Computed values

Task: estimate the r2SCAN meta-GGA result for B on Si's site next to C on N's site in beta-Si3N4 (P63/m) (charge +2, on the N site with 3 Si at 1.73 Å).
Answer: Bader charge of one N atom 3.7 Å from the defect center -2.30 e, Bader charge of one N atom 3.8 Å from the defect center -2.25 e and Bader charge of one N atom 4.2 Å from the defect center -2.29 e

Q: What does r2SCAN on r2SCAN+rVV10 geometries give for an N atom (in a molecule with no bond to the surface; bonded to H, C and Si) of intact adsorbed SiH2(NHtBu)2 on non-crystalline SiO2 carrying 4.1 OH per nm² of surface (coverage 0.69 × 10¹⁴ cm⁻²) (remark: one small patch, and a learned potential made the glass; the surface is metastable, as it has a lower form)?
A: The Bader charge on N in the ground state is -1.59 e, the QTAIM charge of N in the presence of the core hole, including the hole's charge is -1.39 e and the screening electrons gained by the adsorbate with the core hole (Bader count, which overstates charge transfer) is 0.07.

Task: estimate the r2SCAN meta-GGA result for Be on Ga's site in wurtzite GaN (P63mc) (charge -1).
Answer: mean Bader charge on 4 N atoms at 1.8 Å from the defect centre -1.73 e, mean Bader charge on 11 Ga atoms at 3.1 Å from the defect centre 1.60 e and Bader charge of one N atom 3.3 Å from the defect center -1.61 e